| crystal | system | functional | remark | result |
|---|---|---|---|---|
| bare Ru(0001) surface | reaction HfCpCl3 → Hf(C5H5)Cl2* + Cl* (HfCpCl3 = trichloro(cyclopentadienyl)hafnium) at a full inhibitor layer of (dimethylamino)trimethylsilane (bound by SiMe3(NMe2) → SiC5H14N* + ½ H2; 1.9 per nm²), supercell area of 1.57 nm² | optB88-vdW//r²SCAN+rVV10 | not checked against measurements; from a constrained structure, not a true saddle; the inhibitors move aside, over an unknown barrier; the top may be a constrained point on the way into the layer | transition-state level, with the zero of energy at the separated reactants -0.28 eV; shift of the transition-state energy by the inhibitor, inhibited less uninhibited surface, each at its best site 2.00 eV |
| non-crystalline Si3N4 with 4.3 surface NH2 and 4.3 surface NH per square nanometer | reaction Mo(CO)6 → MoC6O6(NH2)* (in which the surface's Si-N bond parts, with what it took from the surface in brackets) at a full inhibitor layer of butanoic acid (bound by nPrCOOH + NH2* → C4H7O2* + NH3; 4.3 per nm²), less one molecule per cell,, supercell area of 1.16 nm² | r²SCAN+rVV10 | not checked against measurements; its edge-sharing tetrahedra may be unusually reactive; one patch of a glass that a learned potential made; the slab has a lower form | transition-state level, with the zero of energy at the separated reactants 1.14 eV; transition-state energy relative to the adsorbed state 1.79 eV; shift of the transition-state energy by the inhibitor, inhibited less uninhibited surface, each at its best site 0.15 eV; reaction energy from the separated reactants to the adsorbed products -0.40 eV |
| non-crystalline SiO2 with 4.1 surface OH groups per square nanometer | reaction [C6H4N3]* + Ru(tmm)(CO)3 → [C6H4N3]Ru(tmm)(CO)2* + CO (Ru(tmm)(CO)3 = tricarbonyl(trimethylenemethane)ruthenium) at a full inhibitor layer of benzotriazole (bound by benzotriazole + OH* → C6H4N3* + H2O; 2.1 per nm²), less one molecule per cell,, supercell area of 1.45 nm² | rev-vdW-DF2//r²SCAN+rVV10 | not checked against measurements; a lower path may exist; an unconfirmed saddle; one patch of a glass that a learned potential made; the reference layer relaxed to a lower form; the slab has a lower form | transition-state level, with the zero of energy at the separated reactants 1.43 eV; transition-state energy relative to the adsorbed state 2.09 eV |
| non-crystalline HfO2 with 6.7 surface OH groups per square nanometer | reaction O-[C3H9Si]* + Hf(NMe2)4 → O-Hf(NMe2)3* + [C3H9Si]NMe2 (Hf(NMe2)4 = tetrakis(dimethylamido)hafnium) at a full inhibitor layer of (dimethylamino)trimethylsilane (bound by SiMe3(NMe2) + H* → SiC3H9* + C2H7N; 2.5 per nm²), less one molecule per cell,, supercell area of 1.19 nm² | rev-vdW-DF2//r²SCAN+rVV10 | not checked against measurements; from a constrained structure, not a true saddle; one patch of a glass that a learned potential made; other bonds change too | transition-state level, with the zero of energy at the separated reactants 0.65 eV; transition-state energy relative to the adsorbed state 1.55 eV |
| bare W(110) surface | reaction Hf(MeCp)2Me(OMe) → Hf(MeCp)2(OMe)* + Me* (Hf(MeCp)2Me(OMe) = methoxo(methyl)bis(methylcyclopentadienyl)hafnium) at a full inhibitor layer of pyridine (bound by pyridine → C5H4N* + ½ H2; 4.7 per nm²), supercell area of 1.48 nm² | r²SCAN+rVV10 | not checked against measurements; from a constrained structure, not a true saddle | transition-state level, with the zero of energy at the separated reactants 4.13 eV; transition-state energy relative to the adsorbed state 4.83 eV; shift of the transition-state energy by the inhibitor, inhibited less uninhibited surface, each at its best site 7.21 eV |
| amorphous SiCN:H with a hydrogen content of 39 at.% (simulation cell Si36N22C28H54) | reaction Si-C + H2 → Si-H + H-C of one molecule with one Si-C bond, one site picked for a low-lying TS, d(Si–C) = 1.95 Å, attacked Si bound to 2 N + 2 C, leaving C to 1 H + 3 Si, ∠Si–C–X = 85°, 108°, 122° | r²SCAN on r²SCAN+rVV10 geometries | barely checked against measurements; the glass is a bond-switching model; probably about 0.2 eV too low, to judge by coupled cluster on molecules | barrier height ΔE‡ relative to the infinitely separated molecule and glass 1.93 eV; reaction barrier measured from the molecule's most stable state beside the bond 1.97 eV |
| bare TiN(100) surface | reaction MoF6 → MoF5* + F* at a full inhibitor layer of acetic acid (bound by AcOH → C2H3O2* + ½ H2; 5.6 per nm²), supercell area of 1.78 nm² | optB88-vdW//r²SCAN+rVV10 | not checked against measurements; from a constrained structure, not a true saddle; the inhibitors move aside, over an unknown barrier; the top may be a constrained point on the way into the layer | transition-state level, with the zero of energy at the separated reactants -0.17 eV; shift of the transition-state energy by the inhibitor, inhibited less uninhibited surface, each at its best site 3.79 eV |
| bare Mo(110) | reaction Hf(NMe2)4 → C8H23HfN4* + H* (by C-H scission; Hf(NMe2)4 = tetrakis(dimethylamido)hafnium) at a full inhibitor layer of acetic acid (bound by AcOH → C2H3O* + O* + ½ H2; 3.9 per nm²), less one molecule per cell,, 1.54 nm² cell | rev-vdW-DF2//r²SCAN+rVV10 | not checked against measurements; an unconfirmed saddle | transition-state level, with the zero of energy at the separated reactants -1.00 eV; transition-state energy relative to the adsorbed state 0.28 eV; shift of the transition-state energy by the inhibitor, inhibited less uninhibited surface, each at its best site 1.82 eV |
| a-Si2N2O (NH2: 1.7 nm⁻², OH: 3.4 nm⁻², NH: 3.4 nm⁻²) | reaction O-[C3H9Si]* + MoO2Cl2 → O-MoOCl2(O[C3H9Si])* at a full inhibitor layer of (dimethylamino)trimethylsilane (bound by SiMe3(NMe2) + H* → SiC3H9* + C2H7N; 2.5 per nm²), supercell area of 1.18 nm² | HSE06-D3(BJ)//r²SCAN+rVV10 | not checked against measurements; its edge-sharing tetrahedra may be unusually reactive; one patch of a glass that a learned potential made; the slab has a lower form | transition-state level, with the zero of energy at the separated reactants 1.32 eV; transition-state energy relative to the adsorbed state 1.88 eV; reaction energy from the separated reactants to the adsorbed products -0.26 eV |
| bare Cu(111) surface | reaction [C6H4N3]* + Hf(NMe2)4 → NMe2* + [C6H4N3]Hf(NMe2)3* (Hf(NMe2)4 = tetrakis(dimethylamido)hafnium) at a full inhibitor layer of benzotriazole (bound by benzotriazole → C6H4N3* + ½ H2; 4.7 per nm²), supercell area of 1.48 nm² | rev-vdW-DF2//r²SCAN+rVV10 | not checked against measurements; a structure isn't fully relaxed; from a constrained structure, not a true saddle | transition-state level, with the zero of energy at the separated reactants 4.91 eV; transition-state energy relative to the adsorbed state 5.50 eV |
| non-crystalline Al2O3 with 7.2 surface OH groups per square nanometer | reaction [C6H6N]* + MoOF4 → F* + [C6H6N]MoOF3 at a full inhibitor layer of aniline (bound by aniline + OH* → C6H6N* + H2O; 4.5 per nm²), less one molecule per cell,, supercell area of 1.11 nm² | optB88-vdW//r²SCAN+rVV10 | not checked against measurements; from a constrained structure, not a true saddle; one patch of a glass that a learned potential made; the slab has a lower form | transition-state level, with the zero of energy at the separated reactants -0.29 eV; transition-state energy relative to the adsorbed state 0.91 eV |
| Si22C22O33H66 model of organosilicate glass (SiCOH) with a methyl-to-silicon ratio of 1 | reaction Si-CH3 + H2 → Si-H + CH4 of one molecule with one Si-CH3 bond, one site picked for a low-lying TS, d(Si–C) = 1.85 Å, attacked Si bound to 2 O + 2 C, leaving C to 3 H + 1 Si, ∠Si–C–X = 111°, 111°, 113° | PBE0-D3(BJ) on r²SCAN+rVV10 geometries | barely checked against measurements; the glass is a bond-switching model; other bonds change too; probably about 0.2 eV too low, to judge by coupled cluster on molecules | barrier height ΔE‡ relative to the infinitely separated molecule and glass 2.83 eV; reaction barrier measured from the molecule's most stable state beside the bond 2.93 eV |